Simulation summary

We ran BLYP on V4W (R-3m, #166) (at 4.5 GPa) and found that its N(E) within ~0.2 eV of EF is 1.409 states/eV per atom.

When HfPtS4 (P1) (at 3 GPa) is calculated with r²SCAN+D3(BJ), the V/N is 19.3 Å³/atom.